DFT results

Within r²SCAN, O vacancy with added Cl near the amorphous ZrO2/amorphous Al2O3 interface (z = 0.1 Å into amorphous Al2O3, with z = 0 at interface 1) (remark: one site in one model; includes a wider rearrangement of the stack; a lower structure may be missing; not checked against measurements) is found to have an energy required to remove the Cl atom to a free atom, with the Fermi level at the VBM of amorphous ZrO2 of 0.50 eV and a Cl binding energy with EF at midgap of a-ZrO2 (free-atom reference, positive = bound) of 2.49 eV.
Within HISS, a normal Si–Si bond plus one extra Cl atom near the interface of SiO2 with Si0.75Ge0.25(001) pseudomorphically strained to Si (z = 1.6 Å into Si0.75Ge0.25, with z = 0 at interface 1) (remark: one site in one model; the passivant doesn't stay bonded at the defect; the defect moves or rebonds away from this site; its depth differs with its charge; not checked against measurements) is found to have an Eb(Cl) at constant q = +1 (vs. free Cl atom, Eb > 0 means bound) of 2.74 eV, an Eb(Cl) at constant q = 0 (vs. free Cl atom, Eb > 0 means bound) of 1.55 eV, a Cl binding energy Eb (free-atom reference, EF at the Si0.75Ge0.25 VBM, positive = bound) of 1.72 eV and a Cl binding energy relative to the gas-phase atom (positive when bound, EF midway between the VBM and CBM of Si0.75Ge0.25) of 1.55 eV.
an As dangling bond (backed by one Al, one Ga and one In) with added Cl near the interface of Al2O3 on As-terminated In0.5Ga0.5As(001) (1.1 Å into the In0.5Ga0.5As from interface 1, the upper As-terminated (001) face of In0.5Ga0.5As against Al2O3) was studied in r²SCAN (remark: one site in one model; the site was built around H, so may be tight; a lower structure may be missing; the passivant doesn't stay bonded at the defect; the defect moves or rebonds away from this site; not checked against measurements), where its Eb(Cl) at constant q = 0 (vs. free Cl atom, Eb > 0 means bound) equals 3.69 eV, its Cl binding energy Eb (free-atom reference, EF at the In0.5Ga0.5As VBM, positive = bound) equals 3.41 eV, its Cl binding energy relative to the gas-phase atom (positive when bound, EF midway between the VBM and CBM of In0.5Ga0.5As) equals 3.50 eV and its energy gain on capture of a neutral Cl atom from vacuum (Fermi level at the In0.5Ga0.5As conduction-band minimum, positive if exothermic) equals 3.60 eV.
a Ge dangling bond (backed by two Ge and one Si) with added Cl near the interface of SiO2 on relaxed Si0.25Ge0.75(001) (z = 0.5 Å into Si0.25Ge0.75, with z = 0 at interface 2) was studied in HISS (remark: one site in one model; the site was built around H, so may be tight; a lower structure may be missing; not checked against measurements), where its Eb(Cl) at constant q = 0 (vs. free Cl atom, Eb > 0 means bound) equals 3.38 eV, its Cl binding energy Eb (free-atom reference, EF at the Si0.25Ge0.75 VBM, positive = bound) equals 3.38 eV, its Cl binding energy relative to the gas-phase atom (positive when bound, EF midway between the VBM and CBM of Si0.25Ge0.75) equals 3.38 eV and its energy gain on capture of a neutral Cl atom from vacuum (Fermi level at the Si0.25Ge0.75 conduction-band minimum, positive if exothermic) equals 2.90 eV.
an O vacancy with added Cl near the interface of amorphous HfO2 on amorphous InGaZnO4 (5.7 Å into the amorphous HfO2 from interface 1) was studied in r²SCAN (remark: one site in one model; a lower structure may be missing; the defect moves or rebonds away from this site; includes a wider rearrangement of the stack; not checked against measurements), where its Eb(Cl) at constant q = +2 (vs. free Cl atom, Eb > 0 means bound) equals 1.13 eV.